Computed values

crystal; system; method; remark; initial-state Ga 1s binding-energy shift (relative to its element's mean in the defect-free film) [eV]; initial-state Ga 1s binding-energy shift (relative to the same atom without the defect) [eV]
low-density amorphous InGaZnO4 (4.75 g/cm³); "Ga atom (bonded to 4 O; 3.91 Å from the defect) at an O vacancy holding one H (charge +1; as H on metal; the missing O was bonded to 3 In; nearest metals In at 2.2 Å, In at 2.2 Å, In at 3.0 Å, Zn at 3.2 Å and In at 3.7 Å)"; r2SCAN; "not checked against measurements; a learned potential made the glass; without the cell's charged background, about 0.2 eV higher per unit of positive charge; with the core hole its sign may differ"; 0.36; 0.00